a free-standing (111) film of 5 cation layers cut from polar orthorhombic (Pca21) HfO2, polar axis c, at +1.5% biaxial strain, bare | r2SCAN+rVV10 (remark: the same calculation in HSE06 missed its lab check; the k-mesh can miss a band edge) | E_vac − E_VBM(bulk) at the positive polar surface 6.44 eV | bulk-referenced ionization potential of the negatively polarized surface 8.25 eV
a free-standing (111) film of 2 cation layers cut from polar orthorhombic (Pca21) ZrO2, polar axis c, bare | r2SCAN+rVV10 (remark: the same calculation in HSE06 missed its lab check; the k-mesh can miss a band edge) | E_vac − E_VBM(bulk) at the positive polar surface 7.07 eV | bulk-referenced ionization potential of the negatively polarized surface 7.43 eV
freestanding Hf0.5Zr0.5O2 membrane with (111) faces and 4 cation layers, derived from the polar oIII polymorph (Pca2_1), polar axis c, Hf and Zr in alternate planes, with 1 × (OH⁻ added on the positive face and H⁺ added on the negative face) per 45 Å² cell | one-shot HSE06 on r2SCAN+rVV10 orbitals and geometries (remark: not checked against measurements; sensitive to the arrangement of H; the k-mesh can miss a band edge) | ionization energy I at the face with positive polarization charge 7.35 eV | ionization energy of the negative polar surface 6.88 eV | electron affinity E_vac − EC on the side with positive bound polarization charge 1.91 eV | depth of the conduction band minimum below the vacuum level of the negative polar face 1.44 eV | calculated bandgap (counting any surface states) 5.4 eV